First-principles data

| compound | system | theory | remark | lower bound on log10(r_uptake on Ru(0001) / r_uptake on SiOCH) at 150 °C | lower bound on log10(r_uptake on Ru(0001) / r_uptake on SiOCH) at 250 °C | lower bound on log10(r_uptake on Ru(0001) / r_uptake on SiOCH) at 350 °C | maximum log10 ratio of uptake rates, Ru(0001) over SiOCH, at 150 °C (upper bound) | maximum log10 ratio of uptake rates, Ru(0001) over SiOCH, at 250 °C (upper bound) | maximum log10 ratio of uptake rates, Ru(0001) over SiOCH, at 350 °C (upper bound) |
|---|---|---|---|---|---|---|---|---|---|
| Ru(0001) (bare) versus SiOCH, represented by methylated amorphous SiO₂ with 2.8 Si–CH₃ and 1.4 OH per nm² | initial uptake of tricarbonyl(1,3-cyclohexadiene)ruthenium after the inhibitor (dimethylamino)trimethylsilane (100 Pa; a layer with a one-molecule gap in each cell wherever it stays, which leaves SiOCH with none), precursor at 10 Pa | transition-state theory on optB88-vdW//r2SCAN+rVV10 (no better than guessing on published processes) | r2SCAN+rVV10 missed its lab check on sticking probabilities; first steps on ideal surfaces, not a film's selectivity; one patch of a glass that a learned potential made; the limits are for a further step that takes 1 s or no time; the slab may have a lower form; this approach missed its lab check on selectivity; uptake on Ru(0001) may be too high | 11.7 | 10.7 | 10.0 | 13.3 | 12.6 | 11.4 |